Q: What does SevenNet-l3i5 (machine-learned potential) give for W3TaSi5 (space group Cm, no. 8) (remark: without LO-TO splitting)?
A: The maximum zone-center phonon frequency (no LO-TO splitting) is 445 cm^-1.

Task: estimate the PBE result for Cr3MnGaSn (space group P4mm, no. 99).
Answer: atomic volume 13.4 A^3/atom

Task: estimate the PBE result for HfTiO4 (space group P-421m, no. 113) (-2.4% biaxial strain in the (110) plane, other dimensions held).
Answer: average of the two in-plane principal stresses (tension taken as positive) -15.79 GPa

Task: estimate the PBE result for In2GaAs2Sb (space group Imm2, no. 44) (-1.5% biaxial strain in the (001) plane).
Answer: atomic volume 29.3 A^3/atom

Q: What does SevenNet-l3i5 (machine-learned potential) give for Pd3Bi2O2 (space group R-3m, no. 166)?
A: The incompressibility is 86 GPa.

Q: What does PBE give for RuPtRh2Al8 (space group C2/m, no. 12)?
A: The crystallographic density Dx is 5.767 g/cc, the mean NN distance is 2.537 Å, the lattice parameter a is 8.262 Å, the lattice parameter b is 6.057 Å, the lattice parameter c is 8.285 Å and the β angle of the conventional unit cell is 94.39 °.

Q: What does HSE06@PBE give for KLiTa2O6 (space group R3, no. 146) (+2% uniaxial strain along [0001])?
A: The computed minimum vertical band gap is 4.667 eV.

Task: estimate the PBEsol result for RuSe2 (space group Pnnm, no. 58) (-0.8% uniaxial strain along [010]).
Answer: lowest zone-center optical phonon frequency (negative if imaginary) 125.6 cm^-1

Task: estimate the SevenNet-l3i5 (machine-learned potential) result for ZrNbN2 (space group P-6) (remark: without LO-TO splitting).
Answer: maximum zone-center phonon frequency (no LO-TO splitting) 632 cm^-1

Q: What does PET-MAD-S 1.6 (machine-learned potential) give for CdZnSi (space group P-6m2, no. 187)?
A: The lowest zone-center optical phonon frequency (negative if imaginary) is 13.57 cm^-1.

Q: What does PBEsol give for Ag3Cu2Cl5 (space group C2/m, no. 12)?
A: The electron band mass is 0.37 m_e.

Q: What does PBE give for Mg2Ag3Zn (space group R-3m, no. 166)?
A: The crystallographic density Dx is 6.448 g/cc, the mean NN distance is 2.767 Å, the lattice parameter a is 5.602 Å, the lattice parameter c is 12.44 Å and the average nearest-neighbor distance at the 6-coordinate Ag site is 2.744 Å.

Q: What does SevenNet-0 (machine-learned potential) give for YRe2SiC (space group Cmcm) (-1% biaxial strain in the (001) plane)?
A: The E(ε) − E(0) is 2.092 meV per atom and the average of the two in-plane principal stresses (tension taken as positive) is -2.118 GPa.

Task: estimate the PBE result for anatase HfO2.
Answer: lowest zone-center optical phonon frequency (negative if imaginary) 114.0 cm^-1

Task: estimate the HSE06 result for Ba2TiSnO6 (space group P4/mmm).
Answer: computed VBM–CBM gap 3.89 eV

Q: What does vdW-DF2 give for AlC (space group P63/mmc)?
A: The lowest zone-center optical phonon frequency (negative if imaginary) is 121.5 cm^-1.